cerium-doped Hf0.5Zr0.5O2 in the polar Pca2_1 phase, Ce on 12.5% of cation sites, film orientation (001), biaxial strain 0%, one Hf14Zr14Ce4O64 SQS, switching path: uniform, via Pbcm, oxygen through the cation planes
functional: HSE06 on r2SCAN+rVV10 geometries
theoretical band gap (at the transition state): 3.81 eV

the reaction Ni(CH2CHCH2)(Cp)* → Ni(CH2CHCH2)* + (Cp)* on Al/Ni-terminated NiAl(110) precovered with 12.8 Al per nm², 0.94 nm² cell
functional: rev-vdW-DF2
remark: the barrier may be far too high, as the path may not begin at the reactant's lowest pose; the saddle has no imaginary mode on a rigid slab; DFT didn't follow the whole path
ZPE correction to the forward barrier: 0.04 eV

3/4-ML F-covered GaN(0001) (ML = one F per top Ga), ligand transfer F* + AlCl(CH3)2 → CH3* + AlFCl(CH3), which hands CH3 to a top Ga atom (originally bonded to 3 N and 3 F), surface unit cell of 1.40 nm²
functional: transition-state theory on HSE06-D3(BJ)//r2SCAN+rVV10
remark: r2SCAN+rVV10 missed its lab check on barriers; a barrierless path may exist; a bond has opened before the start, over an unknown barrier; other bonds change too; the polar slab has an unscreened field; the products lie above the transition state
log10 of the rate constant (s⁻¹) from the adsorbed state at 150 °C: 8.8
log10 of the rate constant (s⁻¹) from the adsorbed state at 250 °C: 9.5
log10 of the rate constant (s⁻¹) from the adsorbed state at 350 °C: 10.0

Ga3AlP4 (P-43m), iron replacing gallium (FeGa), ordered alloy
functional: DFT (r2SCAN)
net atomic charge of Fe from Bader analysis, defect charge state 0: 0.94 e
net atomic charge of Fe from Bader analysis, defect charge state -1: 0.80 e
net atomic charge of Fe from Bader analysis, defect charge state -2: 0.55 e

the reaction Rh(EtCp)(CO)2* → Rh(EtCp)(CO)* + CO* on Rh(111) precovered with 7.6 CO per nm², 1.57 nm² cell
functional: harmonic transition-state theory on optB88-vdW//rev-vdW-DF2
remark: the same calculation in rev-vdW-DF2 missed its lab check on clean surfaces' barriers; may be too fast, as any rise to the separated fragments isn't counted
log10 of the forward rate constant in s⁻¹ at 200 °C: 12.0
log10 of the forward rate constant in s⁻¹ at 300 °C: 12.1
log10 of the forward rate constant in s⁻¹ at 400 °C: 12.2

initially unpassivated gold (111) surface with chlorine adsorbed to an areal density of 13.7 atoms/nm², surface unit cell of 0.87 nm²
functional: r2SCAN+rVV10
remark: a rebuilt layer, which a real surface needn't reach; from a provisional projection
mean Cl-Au ICOHP for added Cl bonded to 1 Au: -3.14 eV
ICOBI-derived mean bond order of Cl–Au bonds formed by added Cl having 1 Au in the first coordination shell: 0.56

hydrogen interstitial (H_i) in amorphous In-Sn oxide with In:Sn = 5:1, O of the OH group coordinated to 2 In + 1 Sn, avg. of 3 sites, εF at CBM, vs. 1/2 H2
functional: hybrid DFT (HSE06)
remark: a learned potential made the glass; not checked against measurements
E_f (q = +1): -1.19 eV

OH-terminated amorphous InGaZnO4 (6.9 OH nm⁻²), band of the bend of OH bonded to Ga and In (the lower in wavenumber of 2 such; one mode per cell) at the reacting site after the step O-Si(SiCl3)Cl2* + H2O → O-Si(SiCl3)Cl(OH)* + HCl (earlier: Si2Cl6 binds at O-H and loses Cl as HCl; SiCl3 = trichlorosilyl), 1.2 nm² supercell
functional: r2SCAN+rVV10
remark: one small patch, and a learned potential made the glass; the product may have lower forms
contribution of the assigned motion to the band: 56 %

H-terminated Si(001)-(2×1), reaction Ga(CH3)3(g) + H* → Ga(CH3)2* + CH4(g) (exchange with a surface group; the two bonds swap partners) at a surface Ge atom next to Si, 2.36 nm² surface cell
functional: r2SCAN+rVV10
equilibrium length of the product's newly created Ga-Ge bond: 2.44 Å

hexagonal La2O3 (P-3m1), Hf on La's site next to a vacancy of La, charge -2, on the O site with 4 La at 2.37 to 2.45 Å, atom: O with 1 Hf at 2.09 Å and 3 La at 2.48 to 2.72 Å, 2.1 Å from the defect
functional: PBEsol ΔSCF on r2SCAN geometries
remark: such values missed their lab check
O 1s binding energy shift with respect to the corresponding site in the pristine bulk: 0.10 eV
O 1s BE shift referenced to the mean over O sites in the pristine host: -0.16 eV

hydroxyl-terminated α-Al2O3(0001) (15.3 μ-OH/nm²), band of the symmetric Ru-C stretch of CH bonded to two C and Ru (one mode per cell) at the reacting site after the step O-H* + Ru(EtCp)2 → O-Ru(EtCp)* + EtCpH, 1.4 nm² supercell
functional: rev-vdW-DF2
remark: such values missed their lab check in r2SCAN+rVV10; the product may have lower forms; less sure, as it couples to atoms that were held
ν̃_harm: 426 cm^-1

columbium (Im-3m), H-N interstitial pair, 108-site cell, pair separation 2.17 Å, 3 common host neighbours, H with 4 and N with 6 Nb neighbours
functional: DFT (r2SCAN)
remark: not checked against measurements; the interaction reaches far, so further shells and periodic images may matter
binding energy (positive for attraction): -0.445 eV

the reaction HCOOH* → CHOH* + O* on Ir(211) precovered with 1.6 acac per nm², 1.82 nm² cell, acac: acetylacetonate
functional: harmonic transition-state theory on rev-vdW-DF2
remark: this method missed its lab check on clean surfaces' barriers; the layer has a lower arrangement that the search missed; counts from the reactant's rearranged layer; the top may be too high, as its layer is in a higher form than the reactant's; the search may have missed a lower arrangement of the layer
lg(k_rev/s⁻¹) at 300 °C, site-normalised, unit coverages: 0.1

zinc blende ZnS(110), unpassivated, etch step *Zn + *SH + HCl(g) → *Zn-Cl + H2S(g) (HCl turning SH into H2S; once the site has reacted with 1 HCl), surface unit cell of 1.22 nm²
functional: transition-state theory on r2SCAN+rVV10
remark: not checked against measurements; a barrierless path may exist; the products lie above the transition state
log10 r (r in s⁻¹ per free site) from the gas phase at 1 Torr, 250 °C: 0.4
log10 r (r in s⁻¹ per free site) from the gas phase at 1 Torr, 600 °C: 1.1
log10 of the rate constant (s⁻¹) from the adsorbed state at 25 °C: -1.8
log10 of the rate constant (s⁻¹) from the adsorbed state at 250 °C: 4.1
log10 of the rate constant (s⁻¹) from the adsorbed state at 600 °C: 7.3

amorphous Ga-Zn oxide (Ga:Zn = 2:1), Ga atom (bonded to 4 O; 3.54 Å from the defect) at interstitial H (charge -1; as H on metal; nearest metals Ga at 1.5 Å, Ga at 3.3 Å, Zn at 3.3 Å, Ga at 3.3 Å and Ga at 3.4 Å)
functional: LAK on r2SCAN geometries
remark: such values missed their lab check; a learned potential made the glass; usually not the lowest form at this charge; includes a lasting rearrangement of the glass
C_Q (e²qQ/h) of ⁷¹Ga: 10.7 MHz

hydroxylated α-cristobalite SiO2(101) (single silanols, 4.9 OH/nm²), reaction O-SiH2Me* + H2O → O-SiHMe(OH)* + H2 (co-reactant's ligand exchange; following O-H* + SiH3Me → O-SiH2Me* + H2; the grafted Si is bonded to one O of the surface), 1.63 nm² surface cell
functional: rev-vdW-DF2//r2SCAN+rVV10
remark: r2SCAN+rVV10 missed its lab check on barriers
ΔE‡ relative to the adsorbed reactants: 1.27 eV
ETS relative to the separated reactants: 0.62 eV
reverse activation energy relative to the adsorbed products: 2.04 eV

HfF4(-111) slab, reaction Hf* + 4 F* + 3 Al(CH3)3(g) → Hf vacancy + HfF(CH3)3(g) + 3 AlF(CH3)2(g) at a top Hf atom (originally bonded to 6 F), surface unit cell of 1.78 nm²
functional: rev-vdW-DF2//r2SCAN+rVV10
remark: r2SCAN+rVV10 missed its lab check on which materials etch
overall reaction energy per removed atom: 3.09 eV

CoH(PF3)* → CoH* + PF3* on Co/Si-terminated CoSi2(110)
functional: r2SCAN+rVV10//rev-vdW-DF2
remark: the same calculation in rev-vdW-DF2 missed its lab check
forward barrier Ea,fwd, referenced to the adsorbed reactant: 0.46 eV

hydrolytic cleavage of the titanium–oxygen bond of the TiO2 model compound Ti(OH)3-OTi(OH)3 by H3O⁺ in aqueous acid, 3 extra explicit H2O, [etchant] = 1 M, hydrolysis pathway
functional: ωB97M-V/SMD//B3LYP-D4
remark: this method missed its lab check; the metal has fewer neighbors than in many solids, so may react far more easily than its film; the metal may hold too few waters; ωB97M-V's barriers on metals are below measured ones; forms with a further bridge, which can be much lower, were left out
electronic part (gas phase) of the Gibbs activation barrier at 25 °C: 105.3 kJ mol⁻¹
implicit solvation term in ΔG‡ (25 °C): -69.3 kJ mol⁻¹
ZPE contribution to ΔG‡ at 25 °C: 2.4 kJ mol⁻¹
thermal enthalpy component of the free energy barrier at 25 °C: -1.5 kJ mol⁻¹
entropy term (-TΔS) of the free energy barrier at 25 °C: 2.8 kJ mol⁻¹

8-formula-unit SrTiO3 perovskite supercell with 4 Ba substituted for Sr, one quasi-random cell, (111) film clamped to the lattice of SrRuO3, space group Cc
functional: r2SCAN+rVV10
remark: not checked against measurements; for one orientation of the dopants
proportion of the valence band edge derived from oxygen states: 0.99
normalized projection of the CBM onto Ti atoms: 0.92
normalized projection of the CBM onto O atoms: 0.06

acid hydrolysis of the Si-O bond in Si(OH)3-OH by aqueous H3O⁺, 2 additional explicit water molecules, 1 M etchant, associative mechanism
functional: ωB97M-V/C-PCM//B3LYP-D4
remark: this method missed its lab check; probably too high, as the hydronium must stay beside the bond
maximum Gibbs energy rise from the reactants or any minimum to a later transition state at 25 °C: 53.8 kJ mol⁻¹
log₁₀(k_TST/s⁻¹) per bond (25 °C, [etchant] = 1 M): 3.4

Si(100)-(2×1) with two H atoms per dimer, one at each end, V atom (in C6H14O3V; bonded to 3 O, and to Si of the surface) of the adsorbed product of the step Si-H* + VO(OiPr)3 → Si-VO(OiPr)2* + iPrOH, surface concentration Γ = 0.85 nm⁻²
functional: HSE06 ΔSCF on r2SCAN+rVV10 geometries
remark: its lab check passed, but had no case like this; its calibration, in a metal, may not carry over; the product may have lower forms; less sure, as electrons probably drifted into a level that the hole pulls down; less sure for a transition metal in a compound
V 2p3/2 core ionization energy (relative to the vacuum level of the surface with no adsorbate, calibrated using one experimental peak): 520.11 eV

electron ionization of gaseous FeI2(CO)2 with neutral loss of FeI2(CO) to leave CO⁺ and 2 free electrons
functional: CCSD(T)//ωB97X-D3(BJ)
remark: not checked against measurements; a ground state's spin is unsure
thermodynamic threshold energy at 0 K: 14.64 eV

wurtzite AlN (P63mc), B on Al's site next to Y on Al's site, in its lowest form at each charge
functional: hybrid DFT (HSE06)
remark: not checked against measurements
Ω_rel at q = 0: 5.6 Å³
formation energy sensitivity to equibiaxial tensile strain in the (001) plane for the defect with charge 0, ∂E_form/∂ε: -249 meV/%
lowest slope of formation energy vs. tensile strain among defect orientations, uniaxial stress along [100], charge 0: -137 meV/%
dE_f/dε for uniaxial stress ∥ [100] (ε > 0 in tension, q = 0, max. over orientations): 9 meV/%